Computed values

In5GaSbBi5 (Pmm2) was studied in PET-OMat-S (machine-learned potential) (remark: doubtful: it includes the strain energy of another functional's geometry), where its energy of formation equals 0.05 eV per atom.

ordered Cd0.5Zn0.5S (R3m) was studied in DFT-LDA, where its energy of formation equals -0.77 eV per atom.